First-principles data

* Mg2Pt3O8 [R-3m]: r²SCAN + spin-orbit coupling valence-band spin splitting 0.00 meV, valence-band spin-splitting strength α_v 0.00 eV Å, SOC-induced conduction-band spin splitting 0.00 meV, spin-splitting coefficient α_CB 0.00 eV Å
* monoclinic Cu3SbS3: r²SCAN + spin-orbit coupling valence-band spin splitting 0.00 meV, valence-band spin-splitting strength α_v 0.00 eV Å, SOC-induced conduction-band spin splitting 0.00 meV, spin-splitting coefficient α_CB 0.00 eV Å
* Sn2Sb2Se5 [P-3m1]: r²SCAN + spin-orbit coupling valence-band spin splitting 0.00 meV, valence-band spin-splitting strength α_v 0.00 eV Å, SOC-induced conduction-band spin splitting 0.00 meV, spin-splitting coefficient α_CB 0.00 eV Å
* Ba3AlAs3 [Pnma]: r²SCAN + spin-orbit coupling valence-band spin splitting 0.00 meV, valence-band spin-splitting strength α_v 0.00 eV Å, SOC-induced conduction-band spin splitting 0.00 meV, spin-splitting coefficient α_CB 0.00 eV Å
* Cs4Sr3F10 [I4/mmm]: r²SCAN + spin-orbit coupling valence-band spin splitting 0.00 meV, valence-band spin-splitting strength α_v 0.00 eV Å, SOC-induced conduction-band spin splitting 0.00 meV, spin-splitting coefficient α_CB 0.00 eV Å
* K2GeF8 [No. 12]: r²SCAN + spin-orbit coupling valence-band spin splitting 0.00 meV, valence-band spin-splitting strength α_v 0.00 eV Å, SOC-induced conduction-band spin splitting 0.00 meV, spin-splitting coefficient α_CB 0.00 eV Å
* Rb3K3MgCl8 [No. 166]: r²SCAN + spin-orbit coupling valence-band spin splitting 0.00 meV, valence-band spin-splitting strength α_v 0.00 eV Å, SOC-induced conduction-band spin splitting 0.00 meV, spin-splitting coefficient α_CB 0.00 eV Å
* Pb2PtO4 [Pbam]: r²SCAN + spin-orbit coupling valence-band spin splitting 0.00 meV, valence-band spin-splitting strength α_v 0.00 eV Å, SOC-induced conduction-band spin splitting 0.00 meV, spin-splitting coefficient α_CB 0.00 eV Å
* CH6BeBr3P [No. 7]: r²SCAN + spin-orbit coupling valence-band spin splitting 19 meV, valence-band spin-splitting strength α_v 0.09 eV Å, SOC-induced conduction-band spin splitting 0.00 meV
* Sr6TiO8 [No. 225]: r²SCAN + spin-orbit coupling valence-band spin splitting 0.00 meV, valence-band spin-splitting strength α_v 0.00 eV Å, SOC-induced conduction-band spin splitting 0.00 meV, spin-splitting coefficient α_CB 0.00 eV Å
* C10H20Br2GeS4 [P2/c]: r²SCAN + spin-orbit coupling valence-band spin splitting 0.00 meV, valence-band spin-splitting strength α_v 0.00 eV Å, SOC-induced conduction-band spin splitting 0.00 meV, spin-splitting coefficient α_CB 0.00 eV Å
* BaZnOTe [No. 186]: r²SCAN + spin-orbit coupling valence-band spin splitting 0.00 meV, SOC-induced conduction-band spin splitting 6 meV, spin-splitting coefficient α_CB 0.37 eV Å